DFT results

At the DD-PBE0 on HSE06 geometries level, an interstitial platinum atom in 4H-SiC (4H polytype, charge +1, spin 1/2, about C1 symmetry, nucleus: C with 4 Si at 1.85 to 1.91 Å, 2.68 Å from the atom with the most spin) shows a ¹³C isotropic hyperfine parameter a$_{iso}$ of 12.6 MHz, a ¹³C anisotropic hyperfine parameter b (A∥ = a + 2b) of 2.16 MHz and a Voronoi spin population of the atom of 0.018 electrons.

According to HSE06, an arsenic–carbon defect pair (As$_\text{C}$–C$_\text{i}$) in C [No. 227] (charge 0, spin 1/2, about Cs symmetry, nucleus: C with 4 C at 1.45 to 1.59 Å, 2.27 Å from the atom with the most spin, mean of 2 alike) (remark: its atoms moved far from the named sites) has a ¹³C isotropic hyperfine parameter a$_{iso}$ of 30.6 MHz, a ¹³C anisotropic hyperfine parameter b (A∥ = a + 2b) of 3.48 MHz, a Voronoi spin population of the atom of 0.028 electrons, a s-orbital spin population in the atom's PAW sphere of 0.004 electrons and a p contribution to the site's PAW-sphere spin magnetisation of 0.015 electrons.